DFT-r2SCAN gives Y2AuSe (R-3m, no. 166) (temperature: 300) (remark: without scattering by electrons; metallic, and in good metals electrons carry most of the heat; the lattice part leaves out scattering by electrons, so may be too high) a largest eigenvalue of κ_lat (r2SCAN, phonon BTE, T = 300 K) of 4.21 W/m·K, an isotropic average of the lattice thermal conductivity tensor at 300 K without isotopic disorder (phonon Boltzmann equation, r2SCAN meta-GGA) of 3.75 W/m·K, a κL along a at 300 K (BTE, r2SCAN) of 3.49 W/m·K, a lattice thermal conductivity along the b axis at 300 K (BTE, r2SCAN) of 3.49 W/m·K and a c-axis κ_lat at 300 K from first-principles Boltzmann transport (r²SCAN) of 4.21 W/m·K.

DFT-r2SCAN predicts that Na3Ba2Cu2 (Cmmm, no. 65) has an electrical resistivity of a square nanowire 8 nm wide at 300 K (r2SCAN, with any SOC correction) of 54.0 μΩ-cm, an electron transport relaxation time τtr at 300 K (Drude model, r2SCAN, incl. any SOC correction) of 12.8 fs, a Ziman resistivity ρe-ph at T = 77 K (r²SCAN plus SOC correction, if any) of 9.82 μΩ-cm, a plasma frequency (r2SCAN, with any SOC correction) of 2.94 eV, a r2SCAN phonon-limited temperature coefficient of resistivity α at 300 K with any correction for spin-orbit coupling of 0.341 % per K and a ρ_max/ρ_min over crystal directions of 1.29.

DFT-r2SCAN gives Y2Zn17 (R-3m) a net magnetic moment μ of 0.00 Bohr magnetons per atom.

Monte Carlo on r²SCAN's valleys predicts that Zn3BeSe4 (P-43m, no. 215) (bands: r2scan, direction: fastest, kelvin: 300, field: 100, length: 50) has an average electron velocity over the first 50 nm at 100 kV/cm of 2.81 10⁷ cm/s and an electron drift mobility in the field direction from Monte Carlo simulation of 650 cm² V⁻¹ s⁻¹.

HSE06, on the structure from r²SCAN+U, of the electrons alone, at long wavelengths gives Rb2NaMnF6 (I4/mmm, no. 139) a refractive index anisotropy (Δn) of 0.033 and an optical refractive index of 1.466.

DFT-PBEsol predicts that NaIn2Ga (P4/mmm, no. 123) has a net magnetic moment μ of 0.00 Bohr magnetons per atom.

r²SCAN+D4 predicts that dichlorodifluoromethane (CCl2F2) (Fdd2, no. 43) has a net magnetic moment μ of 0.00 Bohr magnetons per atom.

isotropic Eliashberg theory in PBEsol predicts that Li3La2Ni2 (Cmmm, no. 65) has a superconducting Tc within the isotropic approximation to Eliashberg theory of 1.6 K.

DFT-HSE06 gives Ta2Pd3Se8 (Pbam, no. 55) a computed energy band gap of 1.15 eV.

DFT-r2SCAN predicts that Al2GeS (I-42d, no. 122) has a κL along a at 300 K (BTE, r2SCAN) of 16.38 W/m·K, a lattice thermal conductivity along the b axis at 300 K (BTE, r2SCAN) of 16.38 W/m·K, a c-axis κ_lat at 300 K from first-principles Boltzmann transport (r²SCAN) of 17.42 W/m·K, a phonon mean-free-path at a normalised accumulated thermal conductivity of 0.5 at 300 K (Peierls–Boltzmann equation, r²SCAN) of 145.8 nm, an isotropic average of the lattice thermal conductivity tensor at 300 K without isotopic disorder (phonon Boltzmann equation, r2SCAN meta-GGA) of 17.48 W/m·K and a proportion of heat-carrying phonon scattering due to four-phonon interactions in an r2SCAN BTE calculation at 300 K of 6.8 %.

r²SCAN+rVV10 gives Y5MgTe4 (I4/m) a mean atomic volume of 29.2 Å^3/atom.

DFT-r2SCAN predicts that CsGaS2-mC16 (C2/c) has a computed energy band gap of 3.74 eV.

Boltzmann equation in r²SCAN+rVV10 gives LaNdTe3 (Pnma) an off-diagonal share of the lattice thermal conductivity at 300 K from r2SCAN Boltzmann transport of 9.38 %, a κph anisotropy ratio (max/min, 300 K, r2SCAN-BTE) of 1.93, a lowest principal lattice thermal conductivity at 300 K from the phonon Boltzmann equation with r2SCAN force constants of 1.12 W/m·K, a r2SCAN Boltzmann-equation mean phonon linewidth relative to frequency at 300 K of 1.24 % and a direction-averaged lattice thermal conductivity κL at 300 K from dispersion-corrected r2SCAN of 1.64 W/m·K.

DFT-r2SCAN gives Y2Ni4GaSi3 (P-4m2, no. 115) a theoretical density of 6.29 g/cm³, a formation energy with respect to competing phases of 5 meV atom⁻¹, an energy of cohesion of 5.18 eV atom⁻¹ and a density of states at the Fermi energy of 0.54 per eV per atom.

Boltzmann equation in r²SCAN+U predicts that Gd3CuO6 (P-1, no. 2) (temperature: 300) (remark: without scattering by spins) has an orientation-averaged phonon thermal conductivity at T = 300 K from r²SCAN+U Boltzmann transport calculations of 3.36 W/m·K, a lowest directional κL at 300 K (r²SCAN+U) of 2.92 W/m·K and a lattice thermal conductivity anisotropy κ_max/κ_min at 300 K (r2SCAN+U) of 1.26.

r²SCAN+rVV10 gives Sc3Te4 (R3m, no. 160) a net magnetic moment μ of 0.00 Bohr magnetons per atom.